DFT results

PBE+U predicts that O17 Rb2 V8 in C2/m has a ΔEf of -2.4 eV/atom.
Experimentally, SiC (P63mc) has a density of 3.2 g/cm³ (2H wurtzite, single crystal, X-ray density, X-ray diffraction) and a = 3.081, c = 5.037 Å (2H, 300 K). GGA-PBEsol gives 2H-SiC (started as wurtzite) a crystallographic density Dx of 3.214 g/cc, a nearest-neighbor distance averaged over all atoms of 1.884 angstrom, an a-axis lattice constant of 3.078 angstrom, a c-axis lattice parameter of 5.051 angstrom and a shortest distance between silicon and a neighbouring atom of 1.884 angstrom.